When tetragonal YAgNiB<sub>2</sub>C [I-4m2] is calculated with GGA-PBEsol, the lowest zone-center optical phonon frequency (negative if imaginary) is 112.8 cm⁻¹, the phonon-limited basal-plane resistivity at room temperature is 33.22 μΩ-cm, the phonon-limited electrical resistivity ρ<sub>c</sub> at room temperature is 43.65 μΩ-cm, the total EPC strength λ is 0.759 and the electron MFP at room temperature is 3.415 nm.
When MoPtNi2 [I4/mmm] is calculated with GGA-PBEsol, the lowest zone-center optical phonon frequency (negative if imaginary) is 154.2 cm⁻¹, the phonon-limited basal-plane resistivity at room temperature is 12.29 μΩ-cm, the phonon-limited electrical resistivity ρ<sub>c</sub> at room temperature is 48.61 μΩ-cm, the total EPC strength λ is 0.350 and the electron MFP at room temperature is 5.545 nm.
We ran GGA-PBEsol on tetragonal YAl<sub>3</sub>N<sub>4</sub> [I-42m] and found that its lowest zone-center optical phonon frequency (negative if imaginary) is 233.6 cm⁻¹, its average electronic part of the relative permittivity is 5.677, its isotropically averaged refractive index n(λ → ∞) is 2.383 and its Δn (n<sub>e</sub> − n<sub>o</sub>) is 0.018.
We ran GGA-PBEsol on YbPd2Si2 [I4/mmm] and found that its lowest zone-center optical phonon frequency (negative if imaginary) is 97.10 cm⁻¹.